formula  symmetry  theory  largest longitudinal e [C/m²]  largest longitudinal d [pC/N]  largest shear d [pC/N]  size of hydrostatic d [pC/N]  largest longitudinal g [mV m/N]  largest thickness coupling k2 [%]
Ni2CuAsO6  R3  r²SCAN+U and HSE06  1.59  8.2  16.0  3.8  45.4  4.7